When PbF2 (Fm-3m) is measured, the bulk modulus is 60.17 GPa (fluorite, 298 K, adiabatic, from single-crystal elastic constants, resonance). PET-MAD-S 1.6 (machine-learned potential) predicts that PbF2 [Fm-3m] has a compression modulus of 74 GPa. PET-OMAD-S (machine-learned potential) gives the (11-20) surface of LiSbTe2 [R-3m] (6.4 Å film) an E_surf of 0.54 J m-2. DFT-PBEsol predicts that tetragonal TlInTe₂ (1 0 0) (12.6 Å thick film) has an EA of 4.44 eV. PET-OMAD-S (machine-learned potential) predicts that Al4SbPAs2 [Pm] has a longitudinal sound velocity vl (polycrystalline) of 5.514 km s⁻¹, a vt (polycrystal) of 3.046 km s⁻¹ and an elastic Debye temperature θD of 352.1 K. AM05 predicts that PtNiAl₂ [I4/mmm] has a N(E) within ~0.4 eV of EF of 0.411 states/eV per atom. r²SCAN+D3(BJ) predicts that BiSbS₂Br₂ [Pmn2₁] (remark: doubtful: it includes the strain energy of another functional's geometry) has a mixing energy relative to SbSBr and BiSBr in the Pnma structure of -2.745 meV atom⁻¹. PBEsol0 predicts that a sheet of BiSc3Se2Te2S2 (remark: doubtful) has a VBM depth below vacuum of 6.75 eV. DFT-PBE gives La₃Ga (1 1 1) [Pm3̄m] (14.3 Å thick film) a vacuum work function of 2.97 eV.